DFT results

We ran SCAN+rVV10 on the (100) orthorhombic Hf1 O1 Ti2 surface (Cmmm) (slab thickness = 11.4 Å) and found that its work function Φ is 4.09 eV.

When the (100) surface of ZrCoBC (P4/nmm) (10.1 Å film) is calculated with r²SCAN, the work function Φ is 4.37 eV.

When the (100) tetragonal Sb1 Si1 V1 surface (P4/nmm) (slab thickness = 8.8 Å) is calculated with r²SCAN, the work function Φ is 4.38 eV.

When the (100) surface of Zr2PdGe2 (P4/mbm) (9.9 Å film) is calculated with HSE06, the work function Φ is 3.44 eV.

We ran r²SCAN on the (110) surface of YScCu2 (P4/mmm) (4.7 Å film) and found that its work function Φ is 3.30 eV.

When a (001) film of Au1 Ni1 (thickness ≈ 14 Å, Pd substituted for the outermost Au) is calculated with MS0, the work function Φ is 4.65 eV.

We ran HSE06 on the (110) cubic Nb1 Ta1 V1 W1 surface (F$\bar{4}$3m) (slab thickness = 6.7 Å) and found that its work function Φ is 4.89 eV.

We ran vdW-DF3-opt1 on the (101) tetragonal Ga3 Nb1 Zr4 surface (I4/mcm) (slab thickness = 11.7 Å) and found that its work function Φ is 3.88 eV.

When the (10$\bar{1}$0) hexagonal Al1 Hf1 Pt1 surface (P$\bar{6}$2m) (slab thickness = 12.3 Å) is calculated with HSE06, the work function Φ is 4.05 eV.

When the (10$\bar{1}$0) trigonal Ni1 Rh2 surface (P$\bar{3}$m1) (slab thickness = 6.8 Å) is calculated with PBEsol, the work function Φ is 4.95 eV.

We ran r²SCAN on the (110) tetragonal In2 Mg4 N1 surface (I4$_1$/amd) (slab thickness = 7.7 Å) and found that its work function Φ is 3.66 eV.

When the (110) tetragonal N1 O1 Ti4 surface (I4$_1$md) (slab thickness = 12.3 Å) is calculated with HISS (remark: doubtful: the cells may differ in a second way, such as a distortion that only some of them made, so their differences needn't come from the stated change), the work function Φ is 3.26 eV.

When a (010) film of K2N2Cl (about 8 Å thick (on the ordered crystal's own axes), with Cs for the outermost K) is calculated with optB86b-vdW, the work function Φ is 1.60 eV.

When the (110) cubic Np1 O2 surface (Fm$\bar{3}$m) (slab thickness = 7.5 Å) is calculated with PBEsol (remark: doubtful), the work function Φ is 3.04 eV.

We ran HSE06 on the (10$\bar{1}$0) hexagonal Ga1 Pt2 Y1 surface (P6$_3$/mmc) (slab thickness = 11.3 Å) and found that its work function Φ is 3.65 eV.

When the (001) orthorhombic Al2 Mo1 surface (Cmcm) (slab thickness = 5.5 Å) is calculated with r2SCAN+D3(BJ), the work function Φ is 4.34 eV.

We ran PBEsol on the (100) tetragonal Ge2 Hf1 Ta2 surface (P4/mbm) (slab thickness = 6.9 Å) and found that its work function Φ is 4.46 eV.

When a neutral Ni-on-Al antisite defect in a sheet of Al1 Ni5 Se2 (calculated in a cell of 32 atoms) is calculated with r²SCAN, the work function Φ is 4.98 eV.

We ran vdW-DF3-opt1 on the (100) triclinic Au2 Cu3 Pt2 surface (P$\bar{1}$) (slab thickness = 8.1 Å) and found that its work function Φ is 5.28 eV.

We ran PBEsol on the (11-20) surface of RhPd (P3m1) (5.4 Å film) and found that its work function Φ is 4.98 eV.

We ran LDA on the (11$\bar{2}$0) hexagonal Al1 Au1 Nb1 surface (P$\bar{6}$m2) (slab thickness = 8.7 Å) (remark: doubtful: the smearing may have much effect on the result) and found that its work function Φ is 4.54 eV.

We ran r²SCAN on the (11$\bar{2}$0) rhombohedral Ni7 Pd1 surface (R$\bar{3}$m) (slab thickness = 5.0 Å) and found that its work function Φ is 4.45 eV.

When the (11-20) surface of Nb4GaC2P (P-6m2) (4.8 Å film) is calculated with optB88-vdW, the work function Φ is 3.81 eV.

We ran HSE06 on the (001) surface of BaCuSi (P213) (13.1 Å film) and found that its work function Φ is 2.90 eV.